First-principles data

At the HSE06 level, tetragonal Y₂Pd₃AgAl₄ [P4̄m2] shows an electronic DOS in a window of about ±0.4 eV centered on the Fermi energy of 0.492 states/eV per atom.